Calculated properties

1. tetragonal P42/nmc ZrO2 co-doped with Sc on 3.12% of cation sites and F on 1.56% of anion sites, relaxed lattice parameters and positions (zero stress), one Zr31ScO63F SQS, no configurational averaging: HSE06 (remark: not checked against measurements) pseudocubic lattice parameter, shortest axis 5.076 Å, intermediate pseudo-cubic cell parameter 5.076 Å, largest pseudocubic lattice parameter 5.202 Å